[r2SCAN+U] RbTl2PuCl6 [P2_1/c]: magnetic moment per atom = 0.50 μB per atom